First-principles data

With LAK on r2SCAN geometries, we obtain for an O atom (bonded to 1 In and 2 Ga; 3.19 Å from the defect) at an O vacancy holding one H (charge +1; as H on metal; the missing O was bonded to 3 In and 1 Zn; nearest metals Zn at 1.9 Å, In at 2.0 Å, In at 2.4 Å, In at 2.4 Å and Ga at 3.5 Å) in amorphous InGaZnO4 (remark: such values missed their lab check; a learned potential made the glass) a NQCC C_Q for ¹⁷O of 5.12 MHz.
With r²SCAN, we obtain for an O atom (bonded to 2 In, 1 Ga and 1 Zn at 1.94 to 2.23 Å) in amorphous In-Ga-Zn oxide (In:Ga:Zn = 1:1:2) (defect-free, quenched sample 3) (remark: such values missed their lab check; a learned potential made the glass) a NQCC C_Q for ¹⁷O of -3.66 MHz and an electric field gradient asymmetry parameter of 0.48.